GaSb-I, beryllium–vacancy complex (Be(Ga)–Vac(Sb)), q = 0, point group Cs; RPBE at r²SCAN's lattice; ⟨d(Be–Sb)⟩ (defect Be, 3 neighbors, 64-site cell, 1 k-point): 2.401 Å